First-principles data

## NiPCl8 in F-43m
r2SCAN+rVV10 results
calculated density: 2.29 g cm⁻³
decomposition energy ΔEd (compound minus competing phases): 64 meV per atom
atomization energy per atom: 2.69 eV/atom